DFT results

compound, space group, system, functional, remark, ω_max(Γ) [cm⁻¹]
Al3B2As5, Imm2, "+3% biaxial strain in the (100) plane, other dimensions held", r2SCAN, without LO-TO splitting, 560
K5AgO2S, P4/mmm, on the lattice of K5AuO2S, r2SCAN, without LO-TO splitting, 566
YZnGa2, P4/mmm, -, PBEsol, without LO-TO splitting, 217
C40 NbSi2, P6222, -, PBEsol, without LO-TO splitting, 398
Sn2P2TeSe, Imm2, -, r2SCAN, without LO-TO splitting, 505
Mg7S2Se3Te2, R3m, -, r2SCAN, without LO-TO splitting, 390
MgCdSSe, P3m1, at 6 GPa, PBEsol, without LO-TO splitting, 381
Ni2AuAg, Fm-3m, on the lattice of Ni2AuSn, MACE-MPA-0 (machine-learned potential), without LO-TO splitting, 166